DFT results

Q: What does PW91 give for Ba2LaIrO6 (Fm-3m, No. 225)?
A: The mean density of states in a window of roughly ±0.2 eV centred on E_F is 0.363 states/eV per atom, the near-E_F spin polarization is -83.68 % and the maximum atom-resolved spin moment is 1.106 Bohr magnetons.